Task: estimate the MS2 result for MnAl$_6$ [Cmcm].
Answer: electronic density of states near the Fermi level (within about 0.4 eV) 0.285 states/eV per atom

Q: What does rSCAN give for TiV3O8 [Cm] (-3.6% biaxial strain in the (001) plane)?
A: The electronic density of states near the Fermi level (within about 0.4 eV) is 0.255 states/eV per atom, the spin polarization near E$_F$ is 99.68 % and the maximum spin magnetic moment on a single atom is 1.232 Bohr magnetons.

Task: estimate the rSCAN result for Ti$_4$Co$_7$Ge$_3$Si$_3$ [R3m] (remark: doubtful: the average over energy may be far from the value at the Fermi level itself, and can even change the other way).
Answer: electronic density of states near the Fermi level (within about 0.4 eV) 0.725 states/eV per atom

Task: estimate the PBE+D3(BJ) result for TaPtSe$_4$ [C2/c] (+1.5% uniaxial strain along [010], other dimensions held).
Answer: electronic density of states near the Fermi level (within about 0.4 eV) 0.503 states/eV per atom, strain-induced change in total energy 1.803 meV atom⁻¹ and σ (uniaxial, tension positive) 1.971 GPa

Q: What does PBE+D3(BJ) give for W3SnSe5Te3 [Pm] (-3% uniaxial strain along [010])?
A: The electronic density of states near the Fermi level (within about 0.4 eV) is 0.282 states/eV per atom, the strain-induced change in total energy is 8.857 meV atom⁻¹ and the σ (uniaxial, tension positive) is -4.190 GPa.

Q: What does PBE give for HfZrMo4N6 [R3] (-0.8% biaxial strain in the (0001) plane)?
A: The electronic density of states near the Fermi level (within about 0.4 eV) is 0.404 states/eV per atom, the strain-induced change in total energy is 2.714 meV atom⁻¹ and the avg. in-plane stress (+ = tension) is -4.907 GPa.

Q: What does r2SCAN give for Ti$_3$Cu$_2$Al [Pmmn] (+2.4% uniaxial strain along [010])?
A: The electronic density of states near the Fermi level (within about 0.4 eV) is 0.519 states/eV per atom.

Q: What does PBEsol give for In3O4 [Fd-3m]?
A: The electronic density of states near the Fermi level (within about 0.4 eV) is 0.187 states/eV per atom.